Simulation summary

Compound; System; Method; Remark; Result
amorphous InZnO_x (In/Zn = 1/1); "O atom (neighbours Zn at 1.90 Å (which has 4 O), Zn at 1.97 Å (4 O), Zn at 2.01 Å (4 O), In at 2.07 Å (5 O); 2.3 Å from the defect) at an O vacancy (charge +2; the missing O was bonded to 2 In and 2 Zn; nearest metals In at 2.2 Å, Zn at 2.3 Å, Zn at 2.5 Å, In at 2.7 Å and Zn at 2.9 Å)"; LAK on r2SCAN geometries; "such values missed their lab check; a learned potential made the glass; includes a lasting rearrangement of the glass; the sign means little, as η is near 1"; "¹⁷O quadrupole coupling constant (C_Q) -1.48 MHz; EFG tensor asymmetry 0.86"
rhombohedral bismuth triselenide; O interstitial; r2SCAN+rVV10; -; "Bader charge of the O atom in charge state 0 -1.14 e; Bader charge of the O atom in charge state -2 -1.19 e"
clean Si-Co-Si trilayer-terminated CoSi2(111); "surface Si atom (bonded to 2 Co, and to O and Cl of the adsorbate; 0.7 Å above the adsorbate-free surface's top heavy atom) beside reacted MoOCl4 (split into Cl2MoO (on Co and Si), Cl (on Si) and Cl (on Co and Si)), surface concentration Γ = 0.91 nm⁻²"; r2SCAN on r2SCAN+rVV10 geometries; other products may be lower; "ground-state q_Bader(Si) 1.68 e; Bader atomic charge q(Si) in the core-hole final state, hole charge counted 1.05 e"
a-In2O3; O atom (bonded to 5 In at 2.22 to 2.52 Å), quenched, defect-free, sample ID 6; DFT-r2SCAN; "such values missed their lab check; a learned potential made the glass"; "¹⁷O quadrupole coupling constant (C_Q) -2.85 MHz; EFG tensor asymmetry 0.54"